Simulation summary

HSE06 hybrid DFT predicts that Mn2AlZn [P4/mmm] has an electronic density of states near the Fermi level (within about 0.2 eV) of 0.259 states/eV per atom, a spin polarisation of the electronic states near the Fermi level of -19.59 % and a largest local magnetic moment (spin contribution) of 4.194 Bohr magnetons.